Simulation summary

At the rev-vdW-DF2 level, Al(Me-amd) adsorbed on Al/Ru-terminated RuAl(110) (Me-amd: N,N'-dimethylacetamidinate) shows a shortest adsorbate-to-substrate Al–Ru bond distance of 2.49 Å, a shortest bond between an Al atom of the adsorbate and an Al atom of the surface of 2.87 Å, a longest aluminum-nitrogen bond length in the adsorbate of 1.94 Å, a longest carbon-nitrogen bond length in the adsorbate of 1.44 Å, an Al–C bond length in the adsorbate of 2.36 Å and a r(C–C) within the adsorbate of 1.50 Å. At the LAK + Landauer transport level, Ni in the core of the Σ13 (431)[1̄11] STGB in FCC Cu (replacing Cu, 1.02 solute atoms per nm²) (remark: the same calculation in r2SCAN missed its lab check on pure metals' clean boundaries; the solute hardly binds there; the solute's site lies off the boundary plane; may not be converged) shows a solute-induced increase in specific grain boundary resistance of 0.010 fΩ m², a specific resistance of 0.157 fΩ m², a 1 − T̄ (T̄ = mean electron transmission probability) of 15.3 % and an area-normalized Landauer conductance of 0.9774 ×10¹⁵ S/m². According to r²SCAN, interstitial Cl diffusion in Si2 Ta1 (No. 180) (at the highest saddle for in-plane diffusion in (001), Cl coordinated by 2 Si and 3 Ta, host Si displaced off lattice sites) has a ħω_min of the three Cl normal modes (frozen host) of 19 meV, a Cl vibrational energy ħω (middle of three modes, frozen host lattice) of 36 meV and a highest vibrational mode energy ħω of Cl (host atoms fixed) of 57 meV. At the CCSD(T)//ωB97X-D3(BJ) level, the gas-phase dissociation TeMe(NiPr2) → Te(NiPr2) + CH3 (remark: not checked against measurements) shows a bond dissociation energy (BDE) at 0 K of 2.02 eV.